First-principles data

cadmium mercury zinc selenide (Cd₂HgZn₂Se₅) (#160); DFT-PBEsol (remark: doubtful); κL (⊥ c, 300 K): 2.276 W/m-K; lattice contribution to the c-axis thermal conductivity at room temperature: 0.993 W/m-K; mean phonon thermal conductivity κph at room temperature, excluding phonon-isotope scattering: 1.877 W/m-K
Al2WO6 (P-31m), at 2.5 GPa; DFT-HSE06; calculated minimum direct band gap: 4.305 eV
intermetallic ZrNiCuAl (#186); PET-OMat-S (machine-learned potential); lowest optical phonon frequency at Γ (imaginary shown as negative): 116.7 cm^-1
Al₃N₂Sb (#156), in the unit cell of Al₃N₂As; PET-OMAD-S (machine-learned potential); lowest optical phonon frequency at Γ (imaginary shown as negative): -71.40 cm^-1